Simulation summary

| crystal | space group | theory | hole conductivity effective mass (directional harmonic mean) [mₑ] |
|---|---|---|---|
| magnesium zinc telluride MgZnTe2 | P-4m2, tetragonal | WC | 0.278 |